With r2SCAN on HSE06 geometries, we obtain for Mn_La in hexagonal lanthana (P3̄m1) (charge +1, spin 3/2, about Cs symmetry, nucleus: La with 7 O at 2.36 to 2.70 Å, 3.95 Å from the atom with the most spin, mean of 2 alike) (remark: hardly checked against measurements for such a metal; this charge is never the stable one; the isotropic part lacks core polarization) an isotropic ¹³⁹La hyperfine coupling a of -0.51 MHz and an axial ¹³⁹La hyperfine coupling b (A∥ = a + 2b) of -0.38 MHz.